| Formula | System | Theory | Remark | Bonded F–Al distance [angstrom] |
|---|---|---|---|---|
| AlN(0001) with 3/4 ML of F (1 ML = one per top-layer Al atom) | surface F atom (bonded to Al; 0.1 Å below the adsorbate-free surface's top heavy atom; one of 4 alike) beside intact adsorbed acetic acid, coverage 1.00 per nm² | r2SCAN+rVV10 | the slab has an unscreened polarization field; a bond of the surface opens | 1.66 |